DFT results

hydroxylated α-cristobalite SiO2(101) (single silanols, 4.9 OH/nm²), band of the umbrella of CH3 bonded to N (2 modes per cell) at the reacting site after the step O-H* + Mo(NtBu)2(NMe2)2 → O-Mo(NtBu)2(NMe2)* + HNMe2, 1.6 nm² cell by PBEsol (remark: such values missed their lab check in r2SCAN+rVV10; the product may have lower forms) → harmonic wavenumber (intensity-weighted mean) 1376 cm-1